Computed values

r2SCAN+rVV10 run on clean (110) surface of molybdenum, loss peak (mostly the C-H stretch of CH3 bonded to N; the higher in wavenumber of 2 such) in the infrared difference spectrum (after less before, reacting groups only, field normal to the surface, 20 cm-1 line width) of the step NMe2* → NMe* + CH3* (earlier: NMe2 is adsorbed alone), simulation cell of 1.1 nm² (remark: such values missed their lab check in r2SCAN+rVV10; the product may have lower forms) finished: harmonic wavenumber = 2982 1/cm
r2SCAN+rVV10 run on clean p(2×2)-reconstructed Ge(100) surface with asymmetric dimers, band of the Mo-O stretch of O bonded to Mo (one mode per cell) at the reacting site after the step MoO2Cl* → MoO2* + Cl* (earlier: MoO2Cl2 dissociates at its bond to Cl), simulation cell of 1.3 nm² (remark: the product may have lower forms) finished: harmonic wavenumber = 959 1/cm
RPBE at r2SCAN's lattice run on GaN, substitutional S impurity at the N site neighboring a substitutional Mn impurity at the Ga site (S(N)–Mn(Ga)), charge +1, Cs symmetry, local vibrational mode: the 2nd highest of 3, in a phonon gap (remark: its lab check passed, but had no case like this) finished: harmonic wavenumber = 393 1/cm
PBEsol run on clean (110) surface of tungsten, band of the antisymmetric deformation of CH3 bonded to N (the lower in wavenumber of 2 such; 2 modes per cell) at the reacting site after the step SiMe3(NMe2) → SiMe3* + NMe2*, simulation cell of 1.1 nm² (remark: such values missed their lab check in r2SCAN+rVV10; the product may have lower forms) finished: intensity-weighted centroid of the harmonic frequencies = 1298 1/cm
rev-vdW-DF2 run on bare Ru(0001), band of the antisymmetric C-H stretch of CH3 bonded to N (2 modes per cell) at the reacting site after the step NMe2* → MeN=CH2* + H* (earlier: NMe2 is adsorbed alone), 1.0 nm² cell (remark: such values missed their lab check in r2SCAN+rVV10; the product may have lower forms) finished: intensity-weighted centroid of the harmonic frequencies = 2936 1/cm
rev-vdW-DF2 run on β-Si3N4(0001) with 6.0 NH2 and 6.0 NH per nm², band of the antisymmetric Si-N stretch of N bonded to Hf and two Si (one mode per cell) at the reacting site after the step N-HfCl2(NH2)* + NH3 → N-HfCl(NH2)2* + HCl (earlier: HfCl4 binds at N-H and loses Cl as HCl, then NH3 replaces the grafted group's Cl with NH2, releasing HCl), 1.5 nm² cell (remark: such values missed their lab check in r2SCAN+rVV10; the product may have lower forms) finished: harmonic wavenumber = 1050 1/cm
PBEsol run on α-cristobalite SiO2(101) with 4.9 single silanols per nm², band of the Hf-O stretch of O bonded to Al and Hf (mixed with the Al-O stretch of O bonded to Al and Hf; one mode per cell) at the reacting site after the step Al-O-H* + HfCl4 → Al-O-HfCl3* + HCl (earlier: AlMe3 monomer binds at O-H and loses Me as CH4, then H2O replaces the grafted group's Me with OH, releasing CH4 (twice)), 1.6 nm² cell (remark: such values missed their lab check in r2SCAN+rVV10; the product may have lower forms) finished: harmonic wavenumber = 926 1/cm
rev-vdW-DF2 run on hydroxylated monoclinic HfO2(-111), with 2.3 terminal OH and 2.3 bridging OH per nm², band of the bend of OH bonded to two Hf (the lower in wavenumber of 2 such; 3 modes per cell) at the reacting site before the step O-H* + TaCl5 → O-TaCl4* + HCl, 1.3 nm² cell (remark: such values missed their lab check in r2SCAN+rVV10) finished: intensity-weighted centroid of the harmonic frequencies = 936 1/cm